La4SiPS2 (space group P2/m) / r2SCAN+rVV10 / interband ε2 (3 eV): 7.5 / interband ε2 (5 eV): 6.6
SmHoBr3 (space group C2/m) / HSE06 (remark: 4f levels left out) / calculated least direct gap: 1.24 eV